crystal; symmetry; theory; remark; ρ [g cm⁻³]
Y2Pt4GaSn3; P-4m2; r²SCAN; -; 11
Sr2MnTaO6; C2/m; r2SCAN+U; -; 6.73
Y3MgRu; #69; r²SCAN; elastically unstable; 4.97
Ag2Ta3TeS6; Amm2; r²SCAN; -; 7.61
Cs2RbNbTe4; #121; r2SCAN+rVV10; elastically unstable; 4.40
Ga3Ge; #123; r²SCAN; elastically unstable; 6.39
ScPdPtZn; #216; r²SCAN; elastically unstable; 10.8
Y3Ir2Si3; #63; r²SCAN; -; 8.02
Y(CO3)2; #122; r²SCAN; -; 3.34
NpNiSn; #62; r²SCAN; -; 11
Ba3Nb2O7; #65; r2SCAN+rVV10; -; 6.52
LaAgAu2; #225; r²SCAN; -; 11.8
MgMn2O8; P-3m1; r2SCAN+rVV10; -; 3.04
Ba2In4GaSn3; #115; r²SCAN; elastically unstable; 6.30
TiFe4Zn; F-43m; r²SCAN; -; 7.22
Mg6NiFeO8; Pmmm; r2SCAN+U; -; 4.29
Si2Se3S; Cm; r2SCAN+rVV10; -; 3.31
Ba3Y2WO9; #71; r²SCAN; -; 6.54
Mn2VF8; #121; r2SCAN+U; elastically unstable; 4.21
C12H12CoN8O2; #14; r2SCAN+rVV10; -; 1.85
In6SnBi4; P-6m2; r2SCAN+rVV10; -; 8.46
La2Ni3IrSb4; P-4m2; r²SCAN; -; 9.10
Cs2MnV2O6Cl2; #35; r2SCAN+U; -; 3.56
Ba4Sr5Zn2; #10; r²SCAN; -; 3.24
MgTi4GaC2; #187; r²SCAN; -; 4.42
LaRh3; #194; r²SCAN; -; 10.3
SrRuF6; #166; r²SCAN; -; 4.75
YbGa5; #139; r²SCAN; -; 7.46
AuInZrTe3; #63; r2SCAN+rVV10; -; 7.87
BaSr6Ca8; #148; r²SCAN; -; 2.17
Sc2N; #166; r²SCAN; -; 3.57
CoPdP2O7; #5; r2SCAN+U; -; 4.43